| compound | space group | case | theory | result |
|---|---|---|---|---|
| Pt₂Pd₂Fe₃Co₃ intermetallic | #25 | 1/1 SL | MACE-MPA-0 (machine-learned potential) | Voigt–Reuss–Hill shear modulus 52.09 GPa; Young's modulus (Voigt–Reuss–Hill average) 142.1 GPa; ν_H 0.364; longitudinal sound velocity v_l (polycrystalline) 4.556 km/s; transverse wave speed c_T in a polycrystalline solid 2.107 km/s; elastic Debye temperature θ_D 297.4 K |
| KTiO₃ (potassium titanium oxide) | #12 | - | GGA-PBEsol | atomic volume 12.2 Å³ per atom |
| TiNbCu₄Al₂ intermetallic | #123 | 1/1 SL | GGA-PBEsol | electronic density of states near the Fermi level (within about 0.4 eV) 0.584 states/eV per atom; electron spin polarization in an energy window around E_F 0.75 %; highest spin magnetic moment among all atomic sites 0.424 Bohr magnetons |
| PdPtAuZn intermetallic | #123 | 1/1 SL | PET-MAD-S 1.6 (machine-learned potential) | K_0 157 GPa |
| HfAuIn intermetallic | #216 | - | GGA-PBEsol | average electron effective mass 0.30 m0 |
| MnFeCo₂Si₂ (manganese iron cobalt silicide) | #14 | 2/2 SL | PBEsol+DMFT | max. long-lived d moment (PM state) 2.767 Bohr magnetons; largest instantaneous d-electron local moment 3.095 Bohr magnetons |
| Cr2FeGa | Immm | - | SevenNet-0 (machine-learned potential) | K_0 224 GPa |
| TiCo₂Rh intermetallic | #123 | - | GGA-PBEsol | electronic density of states near the Fermi level (within about 0.4 eV) 1.289 states/eV per atom |
| SrCaAgMg intermetallic | #6 | 1/1 SL | HSE | electronic density of states near the Fermi level (within about 0.4 eV) 0.636 states/eV per atom |
| SrCaGe₂O₆ | #123 | 1/1 SL | AM05 | computed energy gap 0.55 eV |
| HfTiW₄N₂ (hafnium titanium tungsten nitride) | #11 | 2/2 SL | GGA-PBEsol | atomic volume 13.2 Å³ per atom |
| CsRb2Au3As2 | R-3m | - | PET-OMAD-S+D3(BJ) (machine-learned potential) | atomic volume 27.2 Å³ per atom |